Simulation summary

Ti4ZnAl5 in P4/m was studied in r2SCAN, where its formation enthalpy equals -0.43 eV/atom. Zr<sub>2</sub>Ir<sub>9</sub>Zn in P4/mmm was studied in r2SCAN, where its formation enthalpy equals -0.51 eV/atom. Ag<sub>2</sub>Hg<sub>7</sub>P<sub>8</sub>I<sub>6</sub> in C2/m was studied in r2SCAN+rVV10, where its formation enthalpy equals -0.22 eV/atom. Within r2SCAN, Ra<sub>2</sub>CeIrO<sub>6</sub> in Fm-3m is found to have a formation enthalpy of -2.61 eV/atom. Ta<sub>4</sub>ZnC<sub>2</sub>P in P-6m2 was studied in r2SCAN, where its formation enthalpy equals -0.64 eV/atom. Within r2SCAN, TiTaMn in Imma is found to have a formation enthalpy of 0.03 eV/atom. Within r2SCAN+rVV10, C<sub>7</sub>H<sub>3</sub>Cl<sub>2</sub>N in C2/m is found to have a formation enthalpy of 0.04 eV/atom. Within r2SCAN, ZrTi3C2Sb2 in P3m1 is found to have a formation enthalpy of -0.79 eV/atom.